Computed values

| formula | space group | case | method | remark | result |
|---|---|---|---|---|---|
| monoclinic zirconia | P21/c | La–Ga defect pair (La_Zr–Ga_Zr), charge -2, atom: Ga with 6 O at 1.89 to 2.18 Å, part of the defect | HSE06 ΔSCF on r2SCAN geometries | such values missed their lab check, which had only other elements | core-level Ga 2p binding-energy shift (relative to Ga on Zr's site at charge -1) -0.32 eV |
| wurtzite gallium nitride | P63mc | vacancy–As defect pair (Vac_Ga–As_N), charge -3, atom: Ga with 3 N at 1.97 to 1.98 Å and 1 As at 2.32 Å, 2.3 Å from the defect | PBEsol ΔSCF on r2SCAN geometries | such values missed their lab check, which had only other elements | core-level Ga 2p binding-energy shift (relative to the perfect crystal) -1.46 eV |